Task: estimate the PBE+U result for Na₆MnV₂F₁₈ (space group No. 1).
Answer: magnetic moment 0.18 Bohr magnetons per atom

Q: What does PBEsol give for bcc elemental iron (space group No. 229)?
A: The magnetic moment is 2.12 Bohr magnetons per atom.
Experimentally, Fe (Im-3m) has a saturation moment per atom of 2.2 μB (bulk).

Q: What does PBEsol give for CoPt₂Ni (space group No. 166) (remark: doubtful)?
A: The magnetic moment is 0.76 Bohr magnetons per atom.

Q: What does PBEsol give for spinel manganese(IV) oxide (-0.75% isotropic strain within the (001) plane)?
A: The magnetic moment is 1.00 Bohr magnetons per atom.

Task: estimate the LDA result for Mn₅FeSn₂ (space group No. 38) (+2.4% isotropic strain within the (010) plane).
Answer: magnetic moment 1.65 Bohr magnetons per atom

Q: What does PBEsol give for MnFeCo (space group No. 156) (uniaxial [112̄0] strain of +0.8%)?
A: The magnetic moment is 0.07 Bohr magnetons per atom.

Q: What does revPBE give for FePt₂Ni (space group No. 123) (uniaxial [001] strain of -2%)?
A: The magnetic moment is 1.18 Bohr magnetons per atom.

Task: estimate the PBE result for La₃Fe₁₃B₂ (space group No. 191).
Answer: magnetic moment 1.45 Bohr magnetons per atom

Q: What does PBEsol give for Sr₂FeSnO₆ (space group No. 123)?
A: The magnetic moment is 0.34 Bohr magnetons per atom.

Q: What does PBEsol give for NdNi3C (space group Pm-3m) (at 3 GPa)?
A: The magnetic moment is 0.48 Bohr magnetons per atom.

Task: estimate the LDA result for ilmenite-type manganese metastannate (+1.5% [11̄00] uniaxial strain, lateral dimensions fixed).
Answer: magnetic moment 0.00 Bohr magnetons per atom

Q: What does PBEsol give for Sr₂TiRuO₆ (space group No. 87)?
A: The magnetic moment is 0.18 Bohr magnetons per atom.